Computed values

Hf<sub>5</sub>Ru<sub>11</sub>B<sub>4</sub> in P4/m was studied in r2SCAN meta-GGA, where its bulk modulus equals 258 GPa. germylsodium (NaGeH<sub>3</sub>) in R3m was studied in r2SCAN meta-GGA, where its bulk modulus equals 11 GPa. antiperovskite Y<sub>3</sub>TlC was studied in r2SCAN meta-GGA, where its bulk modulus equals 83 GPa. Within r²SCAN+rVV10, KYGeS4 in P21 is found to have a bulk modulus of 29 GPa. CrVO<sub>5</sub> in Pmn2<sub>1</sub> was studied in r²SCAN+rVV10, where its bulk modulus equals 66 GPa. Within r²SCAN+rVV10, Y2Pd3Te3 in Cc is found to have a bulk modulus of 74 GPa. MoBeB in P6<sub>3</sub>/mmc was studied in r2SCAN meta-GGA, where its bulk modulus equals 263 GPa. sodium aluminate (NaAlO<sub>2</sub>) in P3<sub>1</sub>21 was studied in r2SCAN meta-GGA, where its bulk modulus equals 81 GPa. Y<sub>2</sub>Rh<sub>3</sub>Ge in R-3m was studied in r2SCAN meta-GGA, where its bulk modulus equals 148 GPa. BaRh3In2 in P6mm (no spin) was studied in r2SCAN meta-GGA, where its bulk modulus equals 99 GPa. DyRuSi in Pnma was studied in DFT (PBE), where its bulk modulus equals 133 GPa. Within r2SCAN meta-GGA, ScHfIr<sub>8</sub> in Amm2 is found to have a bulk modulus of 295 GPa.